Q: What does ωB97X-D3(BJ) give for gaseous MoH(O)2(acac) (acac: acetylacetonate)?
A: The permanent dipole moment is 7.34 D.

Q: What does rev-vdW-DF2 give for gaseous Mg(C6H13N)(C5H5)2 (C6H13N has SMILES NC1CCCCC1) (from the crystal with space group P21/c, 8 formula units per primitive cell)?
A: The total dipole moment is 4.87 D, the ⟨Mg–C⟩ is 2.675 Å and the ⟨Mg–N⟩ is 2.132 Å.

Task: estimate the scalar-relativistic r2SCAN result for the neon–tin neutral-atom pair in isolation (lowest state found, positive when the dipole vector (− to +) points toward Sn).
Answer: μ(R = 1.1 Å) -3.98 D, μ(R = 1.2 Å) -3.79 D, μ(R = 1.3 Å) -3.63 D, μ(R = 1.4 Å) -3.44 D, μ(R = 1.5 Å) -3.21 D and μ(R = 1.6 Å) -2.94 D

Task: estimate the scalar-relativistic r2SCAN result for an isolated pair of neutral F and I atoms (lowest electronic state found, positive if the I end is positive).
Answer: μ(R = 1.8 Å) 1.21 D

Q: What does PBE0-D3(BJ) give for gaseous SeCl(NMe2)?
A: The total dipole moment is 2.91 D, the orbital energy of the HOMO is -6.57 eV, the calculated HOMO-LUMO energy gap is 4.83 eV, the E_ZPE is 220.2 kJ mol⁻¹, the standard molar entropy S°_m(298 K) is 356 J/(mol K) and the harmonic vibrational frequency of the most intense IR band is 3017 cm⁻¹.

Q: What does ωB97M-V without VV10//ωB97X-D3(BJ) give for gaseous RuCl3Br (name: bromotrichlororuthenium) (remark: a ground state's spin is unsure)?
A: The total dipole moment is 0.19 D.

Q: What does PBE0-D3(BJ) give for gaseous Ta(CF3)Cl4?
A: The total dipole moment is 2.05 D, the orbital energy of the HOMO is -8.98 eV, the calculated HOMO-LUMO energy gap is 5.34 eV, the E_ZPE is 49.6 kJ mol⁻¹, the standard molar entropy S°_m(298 K) is 466 J/(mol K) and the harmonic vibrational frequency of the most intense IR band is 1177 cm⁻¹.

Q: What does ωB97M-V without VV10//ωB97X-D3(BJ) give for gaseous Ga(allyl)3 (name: tris(allyl)gallium)?
A: The total dipole moment is 0.77 D.

Task: estimate the scalar-relativistic r2SCAN result for the silicon–copper neutral-atom pair in isolation (lowest state found, positive when the dipole vector (− to +) points toward Cu).
Answer: μ(R = 1.1 Å) 0.17 D, μ(R = 1.2 Å) 0.37 D, μ(R = 1.3 Å) 0.62 D, μ(R = 1.4 Å) 0.87 D, μ(R = 1.5 Å) 0.79 D and μ(R = 1.6 Å) 1.01 D

Task: estimate the ωB97M-V without VV10//ωB97X-D3(BJ) result for gaseous Mn(CO)5 (name: pentacarbonylmanganese).
Answer: total dipole moment 0.62 D

Q: What does scalar-relativistic r2SCAN give for an isolated pair of neutral Be and Sb atoms (lowest electronic state found, positive if the Sb end is positive)?
A: The μ(R = 0.9 Å) is 0.68 D, the μ(R = 1 Å) is 0.69 D, the μ(R = 1.1 Å) is 0.49 D, the μ(R = 1.2 Å) is 0.06 D, the μ(R = 1.3 Å) is -0.52 D and the μ(R = 1.4 Å) is -1.07 D.

Task: estimate the ωB97X-D3(BJ) result for gaseous MoO(BCl2O)Br2Cl.
Answer: permanent dipole moment 0.34 D

Q: What does PBE0-D3(BJ) give for gaseous SiH2(NHtBu)2?
A: The total dipole moment is 1.22 D, the orbital energy of the HOMO is -6.43 eV, the calculated HOMO-LUMO energy gap is 6.19 eV, the E_ZPE is 774.4 kJ mol⁻¹, the standard molar entropy S°_m(298 K) is 502 J/(mol K) and the harmonic vibrational frequency of the most intense IR band is 927 cm⁻¹.

Q: What does scalar-relativistic r2SCAN give for an isolated pair of neutral O and Fe atoms (lowest electronic state found, positive if the Fe end is positive)?
A: The μ(R = 0.9 Å) is -3.87 D, the μ(R = 1 Å) is -2.69 D, the μ(R = 1.1 Å) is -0.06 D, the μ(R = 1.2 Å) is 0.92 D, the μ(R = 1.3 Å) is 1.90 D and the μ(R = 1.4 Å) is 2.83 D.

Q: What does scalar-relativistic r2SCAN give for the carbon–zinc neutral-atom pair in isolation (lowest state found, positive when the dipole vector (− to +) points toward Zn)?
A: The μ(R = 1.5 Å) is 2.14 D, the μ(R = 1.6 Å) is 2.24 D and the μ(R = 1.8 Å) is 2.46 D.

Q: What does ωB97M-V without VV10//ωB97X-D3(BJ) give for gaseous MoBr2(CO)4 (name: dibromotetracarbonylmolybdenum)?
A: The total dipole moment is 0.00 D.